formula & space group & theory & result \\
\hline
AsO$_{8}$VY$_{2}$ & I$\bar{4}$ & vdW-DF3-opt2 & isotropic shear modulus μ (Hill approximation) 66.49 GPa; E$_{Hill}$ 174.1 GPa; highest Γ-point phonon frequency of the simulation cell 807.6 cm^-1; polycrystalline Poisson's ratio ν (Hill average) 0.309; longitudinal wave speed c$_{L}$ in a polycrystal 6.903 km/s; transverse acoustic velocity v$_{T}$ in polycrystalline form 3.627 km/s \\
Ag$_{3}$Cs$_{4}$CuO$_{4}$ & Fmm2 & PBEsol & isotropic shear modulus μ (Hill approximation) 9.12 GPa; E$_{Hill}$ 24.38 GPa; highest Γ-point phonon frequency of the simulation cell 594.2 cm^-1; E$_{mix}$ (ref. CsAgO and CsCuO, both I4/mmm) 0.112 meV per atom; polycrystalline Poisson's ratio ν (Hill average) 0.337; longitudinal wave speed c$_{L}$ in a polycrystal 2.639 km/s \\